DFT results

[r2SCAN meta-GGA] SrMgZn2Ga [Imm2]: perceptual lightness L* = 80, a* coordinate in CIELAB color space = -1, CIE 1976 b* coordinate = -1, metric chroma C*ab = 1